{"formula": "Re6Ta16BaSb4", "sg": "P4/mmm", "xc": "r2SCAN+rVV10", "net magnetic moment μ [μB/atom]": 0.00}
{"formula": "SnSO8Se", "sg": "P-3", "xc": "r2SCAN+rVV10", "net magnetic moment μ [μB/atom]": 0.00}